First-principles data

α-SnS (#62), Ni at the Sn position, substituted fraction x = 1/16 by DFT (r2SCAN) => M_tot per cell 2 Bohr magnetons, largest on-site spin moment 1.330 Bohr magnetons
CrCa2N3 (#2), Na at the Ca position (site 1 of 2), substituted fraction x = 1/12 by DFT-PBEsol => M_tot per cell 1 Bohr magnetons, largest on-site spin moment 0.145 Bohr magnetons